First-principles data

NOF3 (Cc), (20-1) surface / r2SCAN+rVV10 / surface energy: 0.10 J/m²
Al3GaN4 (Pmn21), (230) slab / r2SCAN meta-GGA / surface energy: 2.35 J/m²
Al4AgNaK2S8 (P-1), (001) slab / r2SCAN+rVV10 / surface energy: 0.38 J/m²
In4Se (I4/m), (211) slab / r2SCAN+rVV10 (remark: perhaps lowered by a distortion) / surface energy: 0.34 J/m²
perovskite MnVO3 (Pnma), (121) surface / r2SCAN meta-GGA (remark: perhaps lowered by a distortion) / surface energy: 1.01 J/m²
CuGaGeSiP4 (I-4), (114) surface / r2SCAN meta-GGA (remark: may be polar) / surface energy: 1.09 J/m²
PtGe2S2 (R-3), (4-3-11) slab / r2SCAN+rVV10 / surface energy: 0.90 J/m²
Ga3LaSrO7 (Cmm2), (111) slab / r2SCAN meta-GGA / surface energy: 1.18 J/m²